DFT results

harmonic transition-state theory on r²SCAN+rVV10//rev-vdW-DF2 gives decomposition of adsorbed Al(CH₃)₃I to adsorbed Al(CH₃)₂I and adsorbed CH₃ on Al/Sc-terminated Al₃Sc(111) (remark: the same calculation in rev-vdW-DF2 missed its lab check on barriers; no saddle, as the path falls straight to the products) a log10 of the backward rate constant in s⁻¹ (300 °C, per site at unit coverages) of 5.1.
RPBE gives substitutional Cl on the Si site in orthorhombic rhodium monosilicide (RhSi) (space group Pnma, No. 62) (remark: not checked against measurements) a formation energy relative to that of Cl's most stable site (extreme Rh-rich limit, where a native defect costs no energy) of 0.00 eV, a formation energy relative to that of Cl's most stable site (extreme Si-rich limit, where a native defect costs no energy) of 1.68 eV and a formation energy relative to that of Cl's most stable site (chemical potentials midway between their two extremes) of 0.00 eV.
r²SCAN+rVV10 predicts that a single Se atom on a freestanding h-BN monolayer with one N vacancy (permeation TS, relaxed defect asymmetric about the sheet plane, one side designated upper) has a net spin moment of 1 μB.
optB88-vdW//rev-vdW-DF2 gives the monoclinic CuAl (310) surface (space group C2/m, No. 12) (outer planes as cut: Al/Cu/Al/Cu at depths of 0.0/0.3/0.7/0.9 Å, axes: 12.1 × 4.1 × 6.9 Å) (remark: not checked against measurements) a work function of 4.68 eV.
dielectric-dependent range-separated hybrid r²SCAN predicts that isolated N adatom on an unsupported 1T-SnS₂ monolayer (remark: the defect holds the carrier little better than the perfect sheet does; the same atoms are lower as another defect; such values missed their lab check) has a transition level above valence band (+2/+1) of 0.69 eV, a transition level below conduction band (+2/+1) of 2.90 eV and a transition level relative to the vacuum level (+2/+1) of -7.34 eV.
RPBE + Boltzmann transport with electron-phonon scattering gives L12 LaPd₃ (space group Pm3̄m, No. 221) (remark: the same calculation in r2SCAN missed its lab check) a phonon-limited resistivity at 295 K of 8.17 μΩ cm and an electron mean free path at 295 K, as ρλ over the phonon-limited resistivity of 23.8 nm.
r²SCAN on r²SCAN+rVV10 geometries gives a surface Co atom (bonded to 7 Si, and to S of the adsorbate; 0.2 Å below the adsorbate-free surface's top heavy atom) beside intact adsorbed SOCl2 on bare CoSi2(111), ending in a Si-Co-Si trilayer (coverage 0.91 per nm²) (remark: at best metastable, as a reacted form is lower) a Bader charge of Co (ground state) of -0.61 e and a Bader charge of Co (with the core hole, counting its charge) of -0.42 e.
r²SCAN+rVV10 predicts that polar o-Hf₀.₅Zr₀.₅O₂ with 3.12% of the cations replaced by Sr and 1.56% of the O sites left vacant as compensation ((001) film, equibiaxial strain +3%, one SQS realization, cell contents Zr₁₆Hf₁₅SrO₆₃) has a mean Bader charge of Sr of 1.60 e, a mean Bader charge of Hf of 2.73 e, a mean Bader charge of Zr of 2.69 e and a mean Bader charge of O of -1.36 e.
ωB97X-D3(BJ) gives the gas-phase formation of RhH(CO)₂ and BH₂CH₂CHCH₂ from Rh(CH₂CHCH₂)(CO)₂ and BH₃ via ligand exchange a reaction entropy at 298 K and 1 bar of 50.3 J/(mol K) and a zero-point contribution to the reaction enthalpy of 2.4 kJ/mol.
r²SCAN+rVV10 gives the initially clean (101̄0) surface of AlN after 4.3 N per nm² have each been replaced by 3 F (surface area of 0.93 nm² per cell) (remark: a rebuilt layer, which a real surface needn't reach; from a provisional projection) a mean F-Al ICOHP (added F bonded to 2 Al) of -5.04 eV and a mean F-Al bond order ICOBI (added F bonded to 2 Al) of 0.38.
r²SCAN+rVV10 predicts that a 2-atom Re cluster on bare α-Al2O3(0001) (lowest flat-lying form) (remark: the flat form isn't level) has a shortest Re-Re distance within the cluster of 2.15 Å, a shortest distance to a surface O atom of 2.09 Å, a net Bader charge on the cluster of 0.02 e, a net Hirshfeld spin moment on the cluster of 0.2 μB and an adhesion energy against the free cluster frozen in this shape (positive if bound) of 4.28 eV.
PBEsol + Boltzmann transport with a constant mean free path gives orthorhombic SrPdTl₂ (space group Cmcm, No. 63) (at the r2SCAN equilibrium geometry, lattice constants ordered a < c < b) (remark: not checked against measurements) a transverse orbital magnetoresistance Δρ/ρ (averaged over three axes, with field times mean free path at 100 T nm) of 3.0 %, a transverse orbital magnetoresistance Δρ/ρ (averaged over three axes, with field times mean free path at 1000 T nm) of 65 %, a longitudinal orbital magnetoresistance Δρ/ρ (averaged over three axes, with field times mean free path at 100 T nm) of 1.3 % and a longitudinal orbital magnetoresistance Δρ/ρ (averaged over three axes, with field times mean free path at 1000 T nm) of 19 %.
LAK gives orthorhombic divanadium phosphide (V₂P) (space group Pnma, No. 62) (r2SCAN-relaxed structure, b < a < c) a ballistic conductance per area (across the (001) plane) of 0.561 ×10¹⁵ S/m², a ballistic conductance per area (across the (100) plane) of 0.671 ×10¹⁵ S/m², a ballistic conductance per area (across the (010) plane) of 0.581 ×10¹⁵ S/m², a ballistic conductance per area (across the (110) plane) of 0.597 ×10¹⁵ S/m², a ballistic conductance per area (across the (101) plane) of 0.629 ×10¹⁵ S/m² and a ballistic conductance per area (across the (011) plane) of 0.579 ×10¹⁵ S/m².
harmonic transition-state theory on optB88-vdW//rev-vdW-DF2 predicts that the decomposition of surface-bound CH₂C to surface-bound CHC and hydrogen adatom on Ir(111) (remark: the same calculation in rev-vdW-DF2 missed its lab check on barriers) has a log10 of the forward rate constant in s⁻¹ (200 °C) of -0.8, a log10 of the forward rate constant in s⁻¹ (300 °C) of 1.7, a log10 of the forward rate constant in s⁻¹ (400 °C) of 3.5 and a log10 of the backward rate constant in s⁻¹ (300 °C, per site at unit coverages) of 6.3.
r²SCAN+rVV10 predicts that a 6-atom W cluster on Ag(111) (unreacted with the surface) (remark: this method missed its lab check; rests on an intact structure that is metastable against reacting with the surface) has an energy of the heaped or upright form less the flat-lying form of -1.06 eV.
DLPNO-CCSD(T)/CBS//B3LYP-D4 plus ωB97M-V/SMD solvation with no outer waters gives [Pt(H₂O)₄]²⁺ + NO₃⁻ = [Pt(NO₃)(H₂O)₃]⁺ + H₂O (aqueous) (ligand, in any protonation state: nitrate) (remark: the same calculation in ωB97M-V/SMD missed its lab check; the method's mean absolute error on like measurements is 9.5 log units) a log10 of the binding constant at 25 °C of 6.1.
LAK on r²SCAN geometries gives an O atom (bonded to 2 Ga and 1 Zn at 1.77 to 1.94 Å) in low-density a-InGaZnO₄ (ρ = 5.24 g/cm³) (quenched sample no. 1, free of defects) (remark: such values missed their lab check; a learned potential made the glass) a quadrupole coupling C_Q of ¹⁷O of 4.37 MHz.
B3LYP-D4/C-PCM gives the first transition state in the aqueous cleavage of the Si-O bond of Si(OH)2F-OSi(OH)3 (a cluster model of SiO2) by OH⁻ with N(CH3)4⁺ (3 further explicit waters, etchant at 1 mol/L, its parts already together, associative path; at this point: Si-O forms and H transfer) a Si-O distance (bond to the leaving group) of 1.664 Å, a magnitude of the imaginary frequency of 654 cm-1, a Si-O distance (forming bond) of 1.931 Å and an angle between the forming bond and the bond to the leaving group of 90 degrees.
hybrid DFT (HSE06) gives a vacancy of S beside a vacancy of S in free-standing monolayer PdS2 (pentagonal) (remark: not checked against measurements) a binding energy (positive if they attract) (between neutral defects) of -0.08 eV.
DFT (r2SCAN) predicts that an H atom (neighbours Ga at 1.66 Å (which has 3 O), Ga at 1.71 Å (4 O); nearest O at 2.46 and 2.63 Å) at an O vacancy holding one H (charge 0; as H on metal; the missing O was bonded to 3 Ga; nearest metals Ga at 1.8 Å, Ga at 1.9 Å, Ga at 2.2 Å, Ga at 3.3 Å and In at 3.9 Å) in amorphous In-Ga oxide (In:Ga = 1:5) (remark: not checked against measurements; a learned potential made the glass; the structure isn't a minimum in HSE06; this form is never the stable one in HSE06) has an isotropic ¹H hyperfine coupling of 11.8 MHz, a principal ¹H hyperfine value (smallest in size) of 9.6 MHz, a principal ¹H hyperfine value (middle in size) of 10.1 MHz and a principal ¹H hyperfine value (largest in size) of 15.6 MHz.
B2GP-PLYP-D3(BJ)//ωB97X-D3(BJ) predicts that gaseous Ru(Me-amd)⁻ (quintet, anion of: (N,N'-dimethylacetamidinato)ruthenium) (remark: the singlet is spin-contaminated, so the true gap may differ much) has an electronic energy of the singlet relative to the quintet of 0.29 eV.
B3LYP-D4/C-PCM with no outer waters gives [Ni(C₂H₄N₄)(H₂O)₅]²⁺ dissolved in water (octahedral, triplet, ligand bound by 1 ring N, protonated at ring N; ligand, in any protonation state: 3-amino-1,2,4-triazole) a O-H bond length of the most positive H of 0.972 Å, a zero-point energy of 532.9 kJ/mol and a coordination number of Ni of 6.
HSE06 on r²SCAN geometries gives an O atom (bonded to 4 In; 3.53 Å from the defect) at interstitial H (charge +1; as a hydroxyl; nearest metals Zn at 2.3 Å, In at 2.6 Å, In at 2.7 Å, In at 2.8 Å and In at 2.8 Å) in amorphous In-Zn mixed oxide with a molar In-to-Zn ratio of 2:1 (remark: such values missed their lab check; a learned potential made the glass) a quadrupole coupling C_Q of ¹⁷O of -2.10 MHz.
DFT-PBEsol predicts that lutetium-doped zinc blende Al₀.₆₇Sc₀.₃₃N, 2.08 at.% on the cation sublattice (stress-free, Al₃₁Sc₁₆LuN₄₈ SQS supercell, one configuration) (remark: the same calculation in HSE06 missed its lab check) has a computed band gap (counting any defect levels) of 2.72 eV.
rev-vdW-DF2 predicts that the reaction PtF6(g) + 5/2 SiH4(g) → PtSi(s) + 3/2 SiF4(g) + 5 H2(g) (remark: this method missed its lab check, putting depositions too far uphill) has an electronic reaction energy of -17.81 eV, a reaction free energy with each gas at 1 bar (200 °C) of -19.33 eV, a reaction free energy with each gas at 1 bar (300 °C) of -19.62 eV and a reaction free energy with each gas at 1 bar (400 °C) of -19.93 eV.
DFT (r2SCAN) gives lanthanum-doped zinc blende AlN, 16.7 at.% on the cation sublattice (stress-free, Al₄₀La₈N₄₈ SQS supercell, one configuration) (remark: not checked against measurements) a lattice constant a of 4.563 Å.
r²SCAN on r²SCAN+rVV10 geometries predicts that Br-substituted 2H-WS₂ (P63/mmc, 6.25% of the S sublattice, 2.3×10²¹ dopants/cm³) (layered bulk, neutral dopants in a periodic supercell, undoped r2SCAN+rVV10 lattice parameters, without SOC) (remark: not checked against measurements) has a Fermi level above the conduction band edge (undoped host with as many electrons in rigid bands) of 0.272 eV and a density of states at the Fermi level (undoped host with as many electrons in rigid bands) of 1.6e+22 per eV per cm³.
r²SCAN+rVV10//rev-vdW-DF2 predicts that cyclo[CCHCHCHCHCH](ads) on W(110) (remark: the same calculation in rev-vdW-DF2 missed its lab check) has a formation energy (against CH4(g) and H2(g)) of 5.12 eV.
scalar-relativistic Hartree-Fock predicts that an isolated neutral Na–P atom pair (energies in the center-of-mass system, collision at zero impact parameter, lowest state found) (remark: not checked against measurements) has a distance of closest approach (at 1000 eV) of 0.3635 Å and a distance of closest approach (at 3000 eV) of 0.2234 Å.
r²SCAN+rVV10 predicts that Mg/Ti co-substituted wurtzite Al₀.₆₇Sc₀.₃₃N with cation-site fractions of 8.33% Mg and 8.33% Ti (stress-free, Al₂₄Sc₁₆Ti₄Mg₄N₄₈ SQS supercell, one configuration) has a mean Born effective charge of Mg (perpendicular to c) of 1.88 e, a mean Born effective charge of Mg (along c) of 2.11 e, a mean Born effective charge of N (perpendicular to c) of -2.81 e and a mean Born effective charge of N (along c) of -3.02 e.
PBE0-D3(BJ)/SMD//B3LYP-D4 predicts that HF₂⁻-mediated Si–O bond breaking with NH₄⁺ participation in the SiO₂ model compound Si(OSiH₃)₃-OH in water (associative alternative to the most favorable pathway found, 1 M etchant as a preformed complex, 3 added explicit waters) (remark: this method missed its lab check) has a Gibbs energy barrier at 25 °C (largest rise from the reactants or any minimum reached first) of 64.1 kJ/mol.
r²SCAN ΔSCF on r²SCAN+rVV10 geometries predicts that an O atom (bonded to C; O-C 1.19 Å) of intact adsorbed dicobalt hexacarbonyl tert-butylacetylene on bare Rh(111) (coverage 1.01 per nm²) (remark: its lab check passed, but had no case like this; at best metastable, as a reacted form is lower) has a core-level O 1s binding energy (from the Fermi level, calibrated to one measured line) of 531.26 eV.